Calculated properties

We ran LAK on r2SCAN geometries on a Zn atom (neighbours O at 1.88, 1.90, 2.05 and 2.23 Å; nearest metal Zn at 3.01 Å; 3.4 Å from the defect) at an O vacancy holding one H (charge 0; as H on metal; the missing O was bonded to 2 Ga and 1 Zn; nearest metals Zn at 1.8 Å, Ga at 1.9 Å, Zn at 2.5 Å, Ga at 2.8 Å and Ga at 3.3 Å) in amorphous gallium zinc oxide with an atomic Ga:Zn ratio of 1:1 (remark: not checked against measurements; a learned potential made the glass; the isotropic part lacks core polarization; this form is never the stable one in HSE06) and found that its isotropic value of the ⁶⁷Zn hyperfine A tensor is 8.9 MHz, its smallest-magnitude principal component of the zinc-67 hyperfine interaction is 8.1 MHz, its principal value of A(⁶⁷Zn) with the second-largest magnitude is 8.6 MHz and its principal ⁶⁷Zn hyperfine coupling constant of largest magnitude is 10.0 MHz. We ran HSE06 on r2SCAN geometries on a Zn atom (neighbours O at 1.90, 1.90 and 2.02 Å; nearest metal Zn at 3.00 Å; 1.75 Å from the defect) at an O vacancy (charge +1; the missing O was bonded to 2 In, 1 Ga and 1 Zn; nearest metals Zn at 1.8 Å, In at 2.0 Å, Ga at 2.1 Å, In at 3.1 Å and Ga at 3.6 Å) in amorphous InGaZnO4 (cooled at 3 K/ps) (remark: not checked against measurements; a learned potential made the glass; it may ionize in a larger cell; the isotropic part lacks core polarization; this form is never the stable one in HSE06) and found that its isotropic value of the ⁶⁷Zn hyperfine A tensor is 89.0 MHz, its smallest-magnitude principal component of the zinc-67 hyperfine interaction is 79.0 MHz, its principal value of A(⁶⁷Zn) with the second-largest magnitude is 86.0 MHz and its principal ⁶⁷Zn hyperfine coupling constant of largest magnitude is 102 MHz. When a Zn atom (neighbours O at 1.94, 1.96, 2.01 and 2.17 Å; H at 1.83 Å; nearest metal Zn at 2.67 Å; 1.83 Å from the defect) at interstitial H (charge 0; as H on metal; nearest metals Zn at 1.8 Å, Zn at 1.8 Å, Ga at 2.5 Å, Zn at 2.9 Å and Zn at 3.0 Å) in amorphous multicomponent oxide with In, Ga and Zn cations in a mole ratio of 1:1:2 is calculated with HSE06 on r2SCAN geometries (remark: a learned potential made the glass; the structure isn't a minimum in HSE06; the isotropic part lacks core polarization; this form is never the stable one in HSE06), the isotropic value of the ⁶⁷Zn hyperfine A tensor is -57.5 MHz, the smallest-magnitude principal component of the zinc-67 hyperfine interaction is -44.9 MHz, the principal value of A(⁶⁷Zn) with the second-largest magnitude is -58.4 MHz and the principal ⁶⁷Zn hyperfine coupling constant of largest magnitude is -69.3 MHz. We ran HSE06 on r2SCAN geometries on a Zn atom (neighbours O at 1.88, 2.02, 2.09 and 2.09 Å; H at 1.77 Å; nearest metal Ga at 2.88 Å; 1.77 Å from the defect) at interstitial H (charge 0; as H on metal; nearest metals Zn at 1.8 Å, Ga at 2.4 Å, Ga at 2.6 Å, Ga at 3.1 Å and Ga at 3.3 Å) in amorphous In-Ga-Zn oxide (In:Ga:Zn = 1:3:2) (remark: a learned potential made the glass; the isotropic part lacks core polarization; this form is never the stable one in HSE06) and found that its isotropic value of the ⁶⁷Zn hyperfine A tensor is -42.6 MHz, its smallest-magnitude principal component of the zinc-67 hyperfine interaction is -22.3 MHz, its principal value of A(⁶⁷Zn) with the second-largest magnitude is -48.3 MHz and its principal ⁶⁷Zn hyperfine coupling constant of largest magnitude is -57.1 MHz.